{"formula": "tetragonal O4RhV", "sg": "I41md", "xc": "r²SCAN+U", "high-frequency relative permittivity": 15.76, "lowest optic-mode frequency ω_opt,min [1/cm]": -134, "highest Γ-point phonon frequency including LO–TO splitting [1/cm]": 805, "greatest of the three principal refractive indices": 4.12, "max. principal BEC of V [e]": 8.73}
{"formula": "wurtzite CSi", "xc": "r2SCAN meta-GGA", "hydrostatic piezoelectric coefficient dh [pC/N]": 0.1, "minimum principal piezoelectric strain coefficient for a field along the polar axis [pC/N]": -0.2, "max. piezoelectric shear coefficient d_shear [pC/N]": 0.7, "max. thickness-shear k² [%]": 0.1}
{"formula": "cubic Ag3Pt", "sg": "Pm-3m", "xc": "r2SCAN meta-GGA", "bulk modulus B [GPa]": 137}
{"formula": "rhombohedral AsAu3S3", "sg": "R3c", "xc": "r²SCAN+rVV10", "E_form [eV per atom]": -0.1}
{"formula": "CsCoMn2O6", "sg": "P63/mcm", "xc": "r²SCAN+U", "average volume per atom [Å^3/atom]": 15}
{"formula": "NiAs-type NiSe", "xc": "r2SCAN meta-GGA", "E_form [eV per atom]": -0.4, "experimental value": "NiSe (phase not stated): formation enthalpy -14.7 kcal/mol (precipitated)"}
{"formula": "cubic Cs6O", "sg": "Fd-3m", "case": "wavelength: 633, thickness: 10", "xc": "r2SCAN meta-GGA", "reflectance contrast between polarisations at 633 nm [points]": 0, "mean absorption cross section per unit volume of a small sphere in water at wavelengths from 400 to 700 nm [μm² per μm³]": 8.5, "mean absorption cross section per unit volume of a small sphere in water at wavelengths from 700 to 1350 nm [μm² per μm³]": 43.9, "average interband ε2 from 800 to 2500 nm": 3.5}
{"formula": "monoclinic Br4CdMnPb2S2", "sg": "C2/m", "xc": "r²SCAN+U+rVV10", "calculated direct gap Eg^dir [eV]": 2.99}